crystal	symmetry	case	method	remark	isotropic hfcc a(³¹P) [MHz]	³¹P anisotropic hyperfine coupling constant b (A∥ = a + 2b) [MHz]
HfSiO4	I41/amd	Al on Si's site next to P on Si's site, charge +1, spin 1/2, about Cs symmetry, nucleus: P with 4 O at 1.54 Å, part of the defect, 5.23 Å from the atom with the most spin	DD-PBE0 on HSE06 geometries	the isotropic part lacks core polarization	-0.03	0.21